formula	space group	method	density of states within about 0.4 eV of the Fermi level [states/eV per atom]
orthorhombic TaW2B4	Immm	N12	0.334